Relaxed structures from a DFT study of these cases, among others:
- the reaction HF(g) → HF(surface, split or whole) on Si(100)-(2×1), with one H on each dimer atom, after adsorbing 0.8 HF per nm²
- the removal of one surface atom as SiHF(g) on Si(100)-(2×1), with one H on each dimer atom, after adsorbing 0.8 HF per nm²
- the removal of one surface atom as SiH(g) on Si(100)-(2×1), with one H on each dimer atom
- the reaction HF(g) → HF(surface, split or whole) on Si(100)-(2×1), with one H on each dimer atom, after adsorbing 1.7 HF per nm²
- the removal of one surface atom as SiF2(g) on Si(100)-(2×1), with one H on each dimer atom, after adsorbing 1.7 HF per nm²
- the reaction HF(g) → HF(surface, split or whole) on Si(100)-(2×1), with one H on each dimer atom, after adsorbing 2.5 HF per nm²
- the removal of one surface atom as SiF3(g) on Si(100)-(2×1), with one H on each dimer atom, after adsorbing 2.5 HF per nm²
- the removal of one surface atom as SiF2(g) on Si(100)-(2×1), with one H on each dimer atom, after adsorbing 2.5 HF per nm²

They can include metastable forms and reference structures, such as a clean host or a free molecule. Learned potentials proposed many of the starting structures, and made any amorphous part.

The surface at one coverage (FH25Si56), relaxed in r2SCAN+rVV10 with the first 32 atoms held:
82
Lattice="10.8715 0 0 0 10.8715 0 0 0 30" pbc="T T F"
H 0.806 0.806 2.006
H 6.239 0.804 2
H 1.912 1.912 2.006
H 7.35 1.914 2
H 3.524 3.524 2.006
H 8.957 3.522 2
H 4.63 4.63 2.006
H 10.068 4.632 2
H 0.804 6.239 2
H 6.242 6.242 2.006
H 7.348 7.348 2.006
H 1.914 7.35 2
H 3.522 8.957 2
H 8.959 8.959 2.006
H 4.632 10.068 2
H 10.066 10.066 2.006
Si 0 0 2.928
Si 5.436 0 2.928
Si 2.718 2.718 2.928
Si 8.154 2.718 2.928
Si 0 5.436 2.928
Si 5.436 5.436 2.928
Si 2.718 8.154 2.928
Si 8.154 8.154 2.928
Si 4.077 1.359 4.287
Si 9.513 1.359 4.287
Si 1.359 4.077 4.287
Si 6.795 4.077 4.287
Si 4.077 6.795 4.287
Si 9.513 6.795 4.287
Si 1.359 9.513 4.287
Si 6.795 9.513 4.287
Si 8.128 0.026 5.645
Si 5.459 2.695 5.641
Si 10.855 2.723 5.644
Si 8.17 5.432 5.644
Si 2.696 5.458 5.641
Si 0.025 8.129 5.644
Si 5.43 8.17 5.644
Si 2.721 10.856 5.644
Si 4.078 4.076 6.915
Si 9.513 9.513 6.915
Si 1.332 1.333 6.961
Si 9.512 4.078 7.04
Si 6.821 6.822 6.961
Si 4.076 9.514 7.04
Si 6.792 1.362 7.084
Si 1.362 6.792 7.081
Si 2.715 2.713 8.23
Si 5.441 5.439 8.23
Si 8.193 8.198 8.297
Si 10.827 10.833 8.297
Si 2.749 8.158 8.45
Si 8.164 2.748 8.451
Si 10.868 5.405 8.45
Si 5.406 10.862 8.451
Si 9.557 1.323 9.732
Si 3.998 1.431 9.716
Si 1.435 3.996 9.718
Si 6.723 4.156 9.716
Si 4.158 6.719 9.718
Si 9.459 6.827 9.727
Si 6.83 9.469 9.732
Si 1.328 9.567 9.727
Si 0.505 2.215 10.947
Si 4.931 3.224 10.929
Si 3.23 4.924 10.93
Si 5.94 7.649 10.947
Si 2.215 0.51 10.952
Si 7.644 5.94 10.952
Si 0.152 8.003 11.026
Si 8.05 0.103 11.06
H 1.149 7.005 11.513
H 7.064 1.09 11.592
H 8.7 10.325 12.223
H 2.598 0.142 12.346
H 0.142 2.597 12.343
H 5.295 2.859 12.329
H 2.867 5.287 12.331
H 8.012 5.556 12.347
H 5.557 8.012 12.343
F 10.382 8.646 12.354

The surface at one coverage (F2H26Si56), relaxed in r2SCAN+rVV10 with the first 32 atoms held:
84
Lattice="10.8715 0 0 0 10.8715 0 0 0 30" pbc="T T F"
H 0.806 0.806 2.006
H 6.239 0.804 2
H 1.912 1.912 2.006
H 7.35 1.914 2
H 3.524 3.524 2.006
H 8.957 3.522 2
H 4.63 4.63 2.006
H 10.068 4.632 2
H 0.804 6.239 2
H 6.242 6.242 2.006
H 7.348 7.348 2.006
H 1.914 7.35 2
H 3.522 8.957 2
H 8.959 8.959 2.006
H 4.632 10.068 2
H 10.066 10.066 2.006
Si 0 0 2.928
Si 5.436 0 2.928
Si 2.718 2.718 2.928
Si 8.154 2.718 2.928
Si 0 5.436 2.928
Si 5.436 5.436 2.928
Si 2.718 8.154 2.928
Si 8.154 8.154 2.928
Si 4.077 1.359 4.287
Si 9.513 1.359 4.287
Si 1.359 4.077 4.287
Si 6.795 4.077 4.287
Si 4.077 6.795 4.287
Si 9.513 6.795 4.287
Si 1.359 9.513 4.287
Si 6.795 9.513 4.287
Si 8.136 0.005 5.644
Si 5.451 2.716 5.641
Si 10.857 2.721 5.642
Si 8.171 5.432 5.647
Si 2.713 5.451 5.638
Si 0.002 8.136 5.647
Si 5.432 8.172 5.647
Si 2.721 10.856 5.641
Si 1.331 1.331 6.962
Si 6.795 1.363 7.035
Si 4.101 4.106 6.958
Si 9.515 4.074 7.038
Si 1.362 6.79 7.034
Si 6.827 6.826 6.969
Si 4.075 9.515 7.037
Si 9.481 9.485 6.967
Si 2.717 2.719 8.229
Si 5.475 5.488 8.296
Si 10.824 10.824 8.302
Si 5.414 0.028 8.408
Si 8.163 2.711 8.415
Si 0.033 5.402 8.412
Si 2.719 8.147 8.409
Si 8.147 8.162 8.384
Si 9.562 1.321 9.733
Si 4.002 1.434 9.703
Si 1.435 3.992 9.717
Si 6.728 4.091 9.706
Si 4.109 6.753 9.728
Si 9.545 6.811 9.726
Si 6.78 9.526 9.747
Si 1.333 9.554 9.714
Si 2.219 0.504 10.921
Si 0.517 2.202 10.944
Si 4.915 3.218 10.938
Si 3.218 4.93 10.934
Si 8.243 5.33 10.988
Si 8.046 0.126 11.067
Si 0.136 8.063 11.07
Si 5.253 8.314 11.059
H 4.219 9.3 11.49
H 7.098 1.122 11.649
F 9.241 4.282 11.683
H 1.119 7.111 11.666
F 7.546 6.057 12.226
H 10.295 8.732 12.188
H 8.703 10.298 12.2
H 2.589 0.152 12.323
H 5.28 2.851 12.336
H 2.853 5.279 12.338
H 5.853 7.746 12.288
H 0.205 2.536 12.36

The surface at one coverage (F3H27Si56), relaxed in r2SCAN+rVV10 with the first 32 atoms held:
86
Lattice="10.8715 0 0 0 10.8715 0 0 0 30" pbc="T T F"
H 0.806 0.806 2.006
H 6.239 0.804 2
H 1.912 1.912 2.006
H 7.35 1.914 2
H 3.524 3.524 2.006
H 8.957 3.522 2
H 4.63 4.63 2.006
H 10.068 4.632 2
H 0.804 6.239 2
H 6.242 6.242 2.006
H 7.348 7.348 2.006
H 1.914 7.35 2
H 3.522 8.957 2
H 8.959 8.959 2.006
H 4.632 10.068 2
H 10.066 10.066 2.006
Si 0 0 2.928
Si 5.436 0 2.928
Si 2.718 2.718 2.928
Si 8.154 2.718 2.928
Si 0 5.436 2.928
Si 5.436 5.436 2.928
Si 2.718 8.154 2.928
Si 8.154 8.154 2.928
Si 4.077 1.359 4.287
Si 9.513 1.359 4.287
Si 1.359 4.077 4.287
Si 6.795 4.077 4.287
Si 4.077 6.795 4.287
Si 9.513 6.795 4.287
Si 1.359 9.513 4.287
Si 6.795 9.513 4.287
Si 5.456 2.707 5.637
Si 10.855 2.732 5.641
Si 2.69 5.461 5.621
Si 5.449 8.17 5.65
Si 2.723 10.856 5.639
Si 8.174 5.431 5.652
Si 10.869 8.137 5.653
Si 8.14 10.863 5.666
Si 1.323 1.332 6.95
Si 4.053 4.085 6.903
Si 1.362 6.8 7.041
Si 6.83 6.812 6.988
Si 9.469 9.445 7.01
Si 4.096 9.524 7.027
Si 6.809 1.375 7.054
Si 9.522 4.087 7.052
Si 2.719 2.704 8.223
Si 5.393 5.47 8.215
Si 10.81 10.845 8.289
Si 5.432 0.025 8.419
Si 8.172 2.74 8.445
Si 0.055 5.401 8.438
Si 2.735 8.17 8.393
Si 8.156 8.098 8.473
Si 6.652 4.126 9.624
Si 4.039 1.459 9.705
Si 1.454 3.98 9.719
Si 4.098 6.746 9.701
Si 1.388 9.638 9.661
Si 9.566 1.326 9.753
Si 9.659 6.81 9.84
Si 6.783 9.514 9.772
H 7.335 5.221 10.374
Si 2.267 0.535 10.921
Si 4.928 3.251 10.941
Si 3.216 4.94 10.941
Si 0.535 2.199 10.954
Si 0.307 8.143 11.044
Si 8.069 0.102 11.089
Si 5.335 8.197 11.067
F 8.951 3.958 11.618
H 1.37 7.237 11.561
H 7.131 1.083 11.709
Si 9.149 5.533 11.746
H 4.348 9.101 11.728
H 6.074 7.47 12.129
H 10.493 8.751 12.215
H 8.755 10.248 12.189
H 2.625 0.128 12.31
H 5.329 2.875 12.326
H 2.836 5.299 12.336
H 0.229 2.552 12.367
F 10.45 5.626 12.658
F 7.976 6.064 12.666

The surface at one coverage (F3H27Si56), relaxed in r2SCAN+rVV10 with the first 32 atoms held:
86
Lattice="10.8715 0 0 0 10.8715 0 0 0 30" pbc="T T F"
H 0.806 0.806 2.006
H 6.239 0.804 2
H 1.912 1.912 2.006
H 7.35 1.914 2
H 3.524 3.524 2.006
H 8.957 3.522 2
H 4.63 4.63 2.006
H 10.068 4.632 2
H 0.804 6.239 2
H 6.242 6.242 2.006
H 7.348 7.348 2.006
H 1.914 7.35 2
H 3.522 8.957 2
H 8.959 8.959 2.006
H 4.632 10.068 2
H 10.066 10.066 2.006
Si 0 0 2.928
Si 5.436 0 2.928
Si 2.718 2.718 2.928
Si 8.154 2.718 2.928
Si 0 5.436 2.928
Si 5.436 5.436 2.928
Si 2.718 8.154 2.928
Si 8.154 8.154 2.928
Si 4.077 1.359 4.287
Si 9.513 1.359 4.287
Si 1.359 4.077 4.287
Si 6.795 4.077 4.287
Si 4.077 6.795 4.287
Si 9.513 6.795 4.287
Si 1.359 9.513 4.287
Si 6.795 9.513 4.287
Si 8.134 0.007 5.647
Si 5.453 2.707 5.641
Si 10.849 2.727 5.643
Si 8.169 5.433 5.649
Si 2.712 5.454 5.64
Si 0.012 8.134 5.646
Si 2.72 10.856 5.642
Si 5.438 8.165 5.65
Si 4.099 4.096 6.948
Si 1.326 1.335 6.955
Si 9.507 4.08 7.048
Si 1.372 6.798 7.05
Si 6.83 6.821 6.985
Si 4.078 9.512 7.034
Si 9.491 9.487 6.957
Si 6.787 1.355 7.05
Si 2.708 2.721 8.224
Si 5.471 5.461 8.295
Si 10.829 10.827 8.3
Si 5.391 0.019 8.43
Si 8.149 2.713 8.427
Si 0.023 5.421 8.418
Si 2.732 8.169 8.433
Si 8.171 8.169 8.38
Si 9.548 1.315 9.723
Si 3.965 1.426 9.712
Si 1.426 4.008 9.702
Si 6.675 4.037 9.722
Si 4.104 6.727 9.726
Si 9.6 6.871 9.741
Si 6.797 9.529 9.74
Si 1.347 9.588 9.73
H 7.467 4.825 10.698
H 8.8 6.06 10.691
Si 2.183 0.543 10.943
Si 0.478 2.24 10.926
Si 4.874 3.183 10.947
Si 3.205 4.916 10.946
Si 5.627 7.949 11.026
Si 8.048 0.124 11.08
Si 0.189 8.097 11.082
H 6.643 6.991 11.556
H 1.17 7.127 11.645
H 7.101 1.121 11.656
H 10.357 8.749 12.216
H 8.707 10.291 12.21
H 0.117 2.622 12.323
H 5.247 2.813 12.341
H 2.833 5.284 12.343
H 2.535 0.223 12.352
Si 4.702 8.832 12.968
F 3.131 8.641 13.051
F 4.986 10.383 13.121
F 5.3 8.139 14.255

The surface at one coverage (F4H28Si56), relaxed in r2SCAN+rVV10 with the first 32 atoms held:
88
Lattice="10.8715 0 0 0 10.8715 0 0 0 30" pbc="T T F"
H 0.806 0.806 2.006
H 6.239 0.804 2
H 1.912 1.912 2.006
H 7.35 1.914 2
H 3.524 3.524 2.006
H 8.957 3.522 2
H 4.63 4.63 2.006
H 10.068 4.632 2
H 0.804 6.239 2
H 6.242 6.242 2.006
H 7.348 7.348 2.006
H 1.914 7.35 2
H 3.522 8.957 2
H 8.959 8.959 2.006
H 4.632 10.068 2
H 10.066 10.066 2.006
Si 0 0 2.928
Si 5.436 0 2.928
Si 2.718 2.718 2.928
Si 8.154 2.718 2.928
Si 0 5.436 2.928
Si 5.436 5.436 2.928
Si 2.718 8.154 2.928
Si 8.154 8.154 2.928
Si 4.077 1.359 4.287
Si 9.513 1.359 4.287
Si 1.359 4.077 4.287
Si 6.795 4.077 4.287
Si 4.077 6.795 4.287
Si 9.513 6.795 4.287
Si 1.359 9.513 4.287
Si 6.795 9.513 4.287
Si 8.156 0.012 5.648
Si 0.002 2.715 5.644
Si 5.439 2.7 5.645
Si 2.691 5.448 5.643
Si 8.155 5.43 5.643
Si 0.011 8.155 5.647
Si 5.439 8.152 5.635
Si 2.724 -0.001 5.651
Si 1.363 1.363 7.007
Si 6.799 1.355 7.035
Si 4.036 4.052 6.954
Si 9.509 4.064 7.005
Si 1.348 6.801 7.043
Si 6.792 6.792 6.987
Si 4.096 9.512 7.003
Si 9.546 9.544 6.987
Si 5.377 5.407 8.277
Si 8.179 8.183 8.297
Si 0.017 0.026 8.388
Si 2.706 2.725 8.374
Si 8.142 2.742 8.4
Si 10.83 5.43 8.387
Si 2.748 8.167 8.378
Si 5.447 10.85 8.398
Si 4.091 1.381 9.713
Si 1.335 4.076 9.735
Si 6.729 4.136 9.692
Si 4.116 6.771 9.706
Si 9.386 6.754 9.708
Si 6.822 9.448 9.735
Si 1.451 9.588 9.725
Si 9.506 1.369 9.756
H 0.657 8.744 10.649
H 10.218 7.516 10.668
Si 7.592 5.907 10.948
Si 5.583 2.606 11.009
Si 2.571 5.598 11.024
Si 5.919 7.64 10.954
Si 8.415 10.588 11.033
Si 10.729 2.857 11.094
Si 2.908 10.798 11.082
H 6.648 1.615 11.333
H 9.477 9.574 11.315
H 1.628 6.58 11.629
H 9.762 3.836 11.669
H 3.88 9.834 11.675
H 2.2 0.613 12.193
H 0.545 2.175 12.221
H 5.04 3.115 12.29
F 3.295 4.855 12.255
H 7.967 5.537 12.341
H 5.555 8.006 12.353
Si 7.723 0.33 13.17
F 6.174 0.134 13.431
F 8.077 1.828 13.539
F 8.457 10.299 14.241

The surface at one coverage (F4H28Si56), relaxed in r2SCAN+rVV10 with the first 32 atoms held:
88
Lattice="10.8715 0 0 0 10.8715 0 0 0 30" pbc="T T F"
H 0.806 0.806 2.006
H 6.239 0.804 2
H 1.912 1.912 2.006
H 7.35 1.914 2
H 3.524 3.524 2.006
H 8.957 3.522 2
H 4.63 4.63 2.006
H 10.068 4.632 2
H 0.804 6.239 2
H 6.242 6.242 2.006
H 7.348 7.348 2.006
H 1.914 7.35 2
H 3.522 8.957 2
H 8.959 8.959 2.006
H 4.632 10.068 2
H 10.066 10.066 2.006
Si 0 0 2.928
Si 5.436 0 2.928
Si 2.718 2.718 2.928
Si 8.154 2.718 2.928
Si 0 5.436 2.928
Si 5.436 5.436 2.928
Si 2.718 8.154 2.928
Si 8.154 8.154 2.928
Si 4.077 1.359 4.287
Si 9.513 1.359 4.287
Si 1.359 4.077 4.287
Si 6.795 4.077 4.287
Si 4.077 6.795 4.287
Si 9.513 6.795 4.287
Si 1.359 9.513 4.287
Si 6.795 9.513 4.287
Si 5.437 2.711 5.643
Si 10.844 2.731 5.643
Si 2.721 5.435 5.635
Si 8.166 5.436 5.648
Si 5.439 8.165 5.648
Si 2.721 10.854 5.645
Si 8.156 10.869 5.645
Si 0.006 8.153 5.651
Si 1.318 1.334 6.953
Si 6.792 1.347 7.006
Si 4.075 4.077 6.986
Si 9.502 4.083 7.045
Si 1.376 6.792 7.005
Si 6.83 6.825 6.988
Si 4.082 9.508 7.034
Si 9.515 9.516 7.008
Si 2.659 2.689 8.273
Si 5.465 5.464 8.298
Si 5.425 0.022 8.398
Si 10.861 0.006 8.373
Si 8.113 2.711 8.388
Si 0.029 5.449 8.383
Si 2.732 8.13 8.397
Si 8.171 8.178 8.39
Si 4.015 1.422 9.686
Si 9.486 1.357 9.735
Si 6.674 4.038 9.711
Si 1.398 4.051 9.707
Si 4.106 6.73 9.734
Si 9.602 6.867 9.732
Si 1.374 9.531 9.711
Si 6.787 9.522 9.757
H 7.505 4.798 10.672
H 8.811 6.027 10.658
Si 4.878 3.19 10.946
Si 3.203 4.921 10.948
Si 10.808 2.791 11.039
Si 5.697 7.869 11.033
Si 2.859 10.771 11.001
Si 8.013 0.134 11.095
Si 0.193 8.076 11.084
H 6.759 6.856 11.315
H 3.919 9.798 11.383
H 7.047 1.108 11.678
H 1.169 7.116 11.673
F 9.83 3.814 11.812
H 0.666 2.037 12.092
H 10.364 8.768 12.196
H 8.705 10.32 12.217
H 2.281 0.443 12.257
H 5.247 2.814 12.339
H 2.837 5.284 12.348
Si 4.998 8.457 13.178
F 3.445 8.278 13.428
F 5.37 9.943 13.576
F 5.716 7.524 14.234

The surface at one coverage (F6H30Si56), relaxed in r2SCAN+rVV10 with the first 32 atoms held:
92
Lattice="10.8715 0 0 0 10.8715 0 0 0 30" pbc="T T F"
H 0.806 0.806 2.006
H 6.239 0.804 2
H 1.912 1.912 2.006
H 7.35 1.914 2
H 3.524 3.524 2.006
H 8.957 3.522 2
H 4.63 4.63 2.006
H 10.068 4.632 2
H 0.804 6.239 2
H 6.242 6.242 2.006
H 7.348 7.348 2.006
H 1.914 7.35 2
H 3.522 8.957 2
H 8.959 8.959 2.006
H 4.632 10.068 2
H 10.066 10.066 2.006
Si 0 0 2.928
Si 5.436 0 2.928
Si 2.718 2.718 2.928
Si 8.154 2.718 2.928
Si 0 5.436 2.928
Si 5.436 5.436 2.928
Si 2.718 8.154 2.928
Si 8.154 8.154 2.928
Si 4.077 1.359 4.287
Si 9.513 1.359 4.287
Si 1.359 4.077 4.287
Si 6.795 4.077 4.287
Si 4.077 6.795 4.287
Si 9.513 6.795 4.287
Si 1.359 9.513 4.287
Si 6.795 9.513 4.287
Si 2.717 0 5.586
Si 10.87 2.716 5.639
Si 8.151 5.439 5.58
Si 5.427 8.159 5.642
Si 8.161 -0.001 5.651
Si 5.436 2.715 5.702
Si 2.724 5.433 5.657
Si 0 8.154 5.702
Si 1.388 1.331 6.948
Si 9.48 4.108 6.938
Si 6.818 6.766 6.935
Si 4.041 9.548 6.957
Si 6.825 1.324 7.056
Si 4.052 4.094 7.072
Si 1.389 6.772 7.06
Si 9.489 9.541 7.069
Si 0.041 0.046 8.384
Si 2.679 2.666 8.383
Si 8.175 2.768 8.36
Si 10.84 5.391 8.354
Si 5.475 5.478 8.367
Si 8.097 8.126 8.357
Si 2.741 8.2 8.384
Si 5.413 10.831 8.373
Si 10.014 1.894 9.566
Si 0.866 3.585 9.593
Si 4.569 7.292 9.574
Si 6.276 8.993 9.587
Si 4.074 1.331 9.732
Si 6.811 4.105 9.741
Si 9.479 6.769 9.68
Si 1.38 9.557 9.773
Si 5.349 2.807 11.042
H 1.194 3.921 11.003
H 4.228 6.931 10.976
Si 10.791 8.181 11.001
H 6.607 9.299 11.002
Si 8.254 5.375 11.094
Si 2.892 10.739 11.14
F 8.095 0.243 11.528
H 3.898 9.702 11.537
H 9.302 4.458 11.628
Si 9.329 1.226 11.68
H 4.406 3.748 11.716
H 9.833 9.001 11.791
F 2.145 5.993 12.038
H 6.095 2.063 12.092
F 10.441 0.409 12.463
H 6.098 7.233 12.543
Si 1.103 7.028 12.632
F 8.858 2.346 12.69
H 1.584 2.226 12.861
Si 7.242 6.384 12.951
Si 2.375 1 13.126
F 1.938 8.017 13.542
H 3.706 1.415 13.645
F 0.158 6.2 13.592
H 8.238 7.218 13.667
H 6.753 5.309 13.852
H 1.707 0.144 14.131

The surface at one coverage (F6H30Si56), relaxed in r2SCAN+rVV10 with the first 32 atoms held:
92
Lattice="10.8715 0 0 0 10.8715 0 0 0 30" pbc="T T F"
H 0.806 0.806 2.006
H 6.239 0.804 2
H 1.912 1.912 2.006
H 7.35 1.914 2
H 3.524 3.524 2.006
H 8.957 3.522 2
H 4.63 4.63 2.006
H 10.068 4.632 2
H 0.804 6.239 2
H 6.242 6.242 2.006
H 7.348 7.348 2.006
H 1.914 7.35 2
H 3.522 8.957 2
H 8.959 8.959 2.006
H 4.632 10.068 2
H 10.066 10.066 2.006
Si 0 0 2.928
Si 5.436 0 2.928
Si 2.718 2.718 2.928
Si 8.154 2.718 2.928
Si 0 5.436 2.928
Si 5.436 5.436 2.928
Si 2.718 8.154 2.928
Si 8.154 8.154 2.928
Si 4.077 1.359 4.287
Si 9.513 1.359 4.287
Si 1.359 4.077 4.287
Si 6.795 4.077 4.287
Si 4.077 6.795 4.287
Si 9.513 6.795 4.287
Si 1.359 9.513 4.287
Si 6.795 9.513 4.287
Si 2.714 0.003 5.648
Si 0.022 2.696 5.611
Si 8.146 5.436 5.64
Si 0.006 8.153 5.65
Si 5.412 8.178 5.611
Si 8.151 0.005 5.672
Si 5.435 2.718 5.654
Si 2.724 5.431 5.672
Si 9.537 4.037 6.934
Si 6.748 6.826 6.946
Si 1.362 1.366 7.01
Si 6.79 1.385 7.042
Si 4.101 4.072 7.045
Si 1.351 6.795 7.029
Si 4.075 9.516 7
Si 9.518 9.498 7.024
Si 10.832 5.397 8.331
Si 8.13 8.11 8.336
Si 0.009 0.004 8.37
Si 2.716 2.716 8.393
Si 8.191 2.756 8.373
Si 5.487 5.452 8.381
Si 2.748 8.142 8.374
Si 5.426 10.868 8.374
Si 7.322 4.582 9.611
Si 9.03 6.3 9.553
Si 4.055 1.333 9.741
Si 9.525 1.369 9.736
Si 1.316 4.072 9.719
Si 1.38 9.512 9.697
Si 6.786 9.471 9.695
Si 4.109 6.782 9.759
H 0.473 8.63 10.484
H 4.931 2.216 10.574
Si 8.06 0.049 11.012
Si 2.495 5.627 11.024
H 9.398 6.668 10.952
Si 10.665 2.915 11.082
Si 5.634 7.979 11.082
Si 2.685 10.864 11.099
H 1.484 6.654 11.426
H 9.653 3.929 11.505
H 6.687 7.018 11.518
H 7.058 0.945 11.658
H 1.802 0.843 11.933
Si 6.796 4.299 11.887
H 3.509 10.034 12.012
H 5.401 4.775 12.051
H 0.377 2.34 12.317
H 5.053 8.584 12.304
H 6.874 2.896 12.353
F 10.232 8.969 12.639
H 7.685 5.142 12.723
F 3.493 3.126 12.928
Si 8.991 9.915 12.891
Si 2.93 4.601 13.065
F 7.901 9.032 13.621
F 1.542 4.468 13.811
F 9.474 0.144 13.916
F 3.886 5.387 14.046
